Computed values

| compound | space group | system | method | surface formation energy with respect to the bulk and H2 molecules [J/m2] |
|---|---|---|---|---|
| ordered Sn0.25Si0.75 (010) | Fmm2, #42 | 14.4 Å film with H-terminated surfaces | PET-MAD-S 1.6 (machine-learned potential) | 0.387 |
| ordered Si0.5Ge0.5 (100) | Pmma, #51 | 9.9 Å film with H-terminated surfaces | GGA-PBE | 0.229 |
| diamond-cubic germanium (111) | - | 13.0 Å film with H-terminated surfaces | PET-OMat-S (machine-learned potential) | 0.219 |
| ordered Ge0.4Si0.6 (100) | C2/m, #12 | 9.8 Å film with H-terminated surfaces | GGA-PBEsol | 0.182 |